Computed values

We ran PBE on ZrCu2Si [Fm-3m] and found that its volume is 15 Å³ per atom.
When MnICl [P3m1] is calculated with r2SCAN+rVV10, the volume is 28 Å³ per atom.